DFT results

| Crystal | System | Method | Wiberg bond index (WBI) for Re–O(carboxyl) | WBI_min(Re–O_oxo) | Largest Wiberg index of the Re–oxido bonds | Wiberg bond order of the Re–hydroxide bond |
|---|---|---|---|---|---|---|
| aqueous-phase [ReO3(C2H4O2)(OH)] | distorted trigonal bipyramidal, singlet, ligand bound by 1 carboxyl O, protonated at carboxyl O; ligand, in any protonation state: acetate | ωB97M-V/SMD//B3LYP-D4 with no outer waters | 0.13 | 1.51 | 1.58 | 0.79 |